crystal  space group  system  method  theoretical smallest direct gap [eV]
Ba3ZrTi2O9  P4/mmm  -1.2% biaxial strain in the (001) plane  PBEsol0  4.097